Task: estimate the PBEsol result for Ga7As6P (space group I-4m2) (remark: doubtful: two programs disagree under PBEsol).
Answer: mean electronic relative permittivity 13.49 and long-wavelength refractive index (mean over directions) 3.674

Q: What does r²SCAN+D3(BJ)-ATM give for Li2AcBS4 (space group I-42m)?
A: The mean electronic relative permittivity is 5.274, the long-wavelength refractive index (mean over directions) is 2.296 and the birefringence (extraordinary less ordinary index) is 0.044.

Q: What does PBEsol give for InGa2Al2As5 (space group I-4m2) (remark: doubtful)?
A: The mean electronic relative permittivity is 12.36 and the long-wavelength refractive index (mean over directions) is 3.515.

Q: What does r²SCAN+D4 give for Cs2SrI3Cl (space group Immm)?
A: The mean electronic relative permittivity is 2.761 and the long-wavelength refractive index (mean over directions) is 1.662.

Task: estimate the r²SCAN+D3(BJ)-ATM result for ordered Sn0.5Ge2.5N4 (space group Pm).
Answer: mean electronic relative permittivity 5.001 and long-wavelength refractive index (mean over directions) 2.236

Task: estimate the PBEsol result for Li3TaSSe3 (space group R3m).
Answer: mean electronic relative permittivity 3.371, long-wavelength refractive index (mean over directions) 1.836 and birefringence (extraordinary less ordinary index) -0.031

Q: What does r²SCAN+D3(BJ)-ATM give for Cs3KAu2P2 (space group Pm) (remark: doubtful)?
A: The mean electronic relative permittivity is 6.325 and the long-wavelength refractive index (mean over directions) is 2.515.

Task: estimate the PBEsol result for Rb2Mg2SbBi (space group P4mm) (remark: doubtful).
Answer: mean electronic relative permittivity 8.823, mean lattice thermal conductivity at 300 K 2.277 W/(m K), lattice thermal conductivity across the c axis at 300 K 2.984 W/(m K), lattice thermal conductivity along the c axis at 300 K 0.861 W/(m K), mean lattice thermal conductivity at 300 K with a single isotope of each element 2.338 W/(m K) and long-wavelength refractive index (mean over directions) 2.970

Q: What does PBEsol give for SrSbO2Cl (space group Cmcm)?
A: The mean electronic relative permittivity is 4.241 and the long-wavelength refractive index (mean over directions) is 2.059.

Task: estimate the PBEsol result for Na3Ir3Se5S (space group Cm) (remark: doubtful).
Answer: mean electronic relative permittivity 12.11 and long-wavelength refractive index (mean over directions) 3.480

Task: estimate the r²SCAN+D4 result for SrAg2Se2 (space group P-3m1) (remark: doubtful).
Answer: mean electronic relative permittivity 7.045 and long-wavelength refractive index (mean over directions) 2.654

Task: estimate the PBEsol result for ScLu2TaO7 (space group Cmcm).
Answer: mean electronic relative permittivity 5.076 and long-wavelength refractive index (mean over directions) 2.253